Computed values

With DFT (r2SCAN), we obtain for TiVNi2Si4 (space group P4/mmm) (P4/mmm order with 67% unlike pairs) a lattice parameter a of 3.756 Å, a c-axis lattice parameter of 6.868 Å, a mass density of 5.630 g/cm³ and a mean nearest-neighbor separation of 2.531 Å.